Simulation summary

- BiSrO3 in C2/m: HSE calculated VBM–CBM gap 1.06 eV
- Ba3TiIr2O9 in P63/mmc: HSE calculated VBM–CBM gap 0.00 eV
- FeCuBr4 in I-4: HSE calculated VBM–CBM gap 2.09 eV
- Mn2Ho in P63/mmc: r²SCAN (remark: 4f levels left out) calculated VBM–CBM gap 0.00 eV
- AlLi3SiO5 in Pna21: HSE calculated VBM–CBM gap 6.79 eV
- SnNiPt2 in I4/mmm: HSE calculated VBM–CBM gap 0.00 eV
- VCs4S4 in P42/nmc: HSE calculated VBM–CBM gap 1.89 eV
- Sn6Ag3Ba2 in P-62m: r²SCAN calculated VBM–CBM gap 0.00 eV
- ZnYRbSe3 in Cmcm: HSE calculated VBM–CBM gap 3.05 eV
- AcNiCsF6 in Imma: r2SCAN+U calculated VBM–CBM gap 5.22 eV
- VMgSi2O6 in C2/c: HSE calculated VBM–CBM gap 3.10 eV
- RhTlKF6 in P312: HSE calculated VBM–CBM gap 0.85 eV
- Pt5Ni4Co4 in I4/m: r²SCAN calculated VBM–CBM gap 0.00 eV
- NbSrCsS4 in P21/m: r2SCAN+rVV10 calculated VBM–CBM gap 2.49 eV
- SnSi2Se6 in C2/c: HSE calculated VBM–CBM gap 2.04 eV
- Sc5Ge2Sb2 in Cmce: r²SCAN calculated VBM–CBM gap 0.00 eV
- Rb4PdP2Se8 in P-1: HSE calculated VBM–CBM gap 2.27 eV
- Fr3CrH6 in Fm-3m: r²SCAN calculated VBM–CBM gap 2.77 eV
- Sn2InSc3 in C2/c: r²SCAN calculated VBM–CBM gap 0.00 eV
- Sc2NaF7 in Cmmm: r²SCAN calculated VBM–CBM gap 6.59 eV
- Ra3Li4As4 in Immm: HSE calculated VBM–CBM gap 0.65 eV
- VMgLa2O6 in R-3: HSE calculated VBM–CBM gap 2.80 eV
- SnZrCl6 in P-31c: HSE calculated VBM–CBM gap 3.57 eV
- RuKFr2F6 in Fm-3m: HSE calculated VBM–CBM gap 2.66 eV
- Y6PoO12 in R-3: r²SCAN calculated VBM–CBM gap 1.84 eV
- PtI2Cl2 in Cmmm: HSE calculated VBM–CBM gap 1.22 eV
- Bi2Si2O7 in C2/m: GW (G0W0 from r2SCAN) calculated VBM–CBM gap 4.21 eV
- Rh4CoCa2B4 in Fmmm: r²SCAN calculated VBM–CBM gap 0.00 eV
- Ga2Pd9Mn in P4/mmm: r²SCAN calculated VBM–CBM gap 0.00 eV
- K2HgSnSe4 in I-42m: HSE calculated VBM–CBM gap 2.44 eV; vs experiment: K2HgSnSe4 (tetragonal): band gap = 2.01 eV
- AuCo4Hf in F-43m: r²SCAN calculated VBM–CBM gap 0.00 eV
- NpPbK2Cl8 in P2/m: HSE calculated VBM–CBM gap 2.05 eV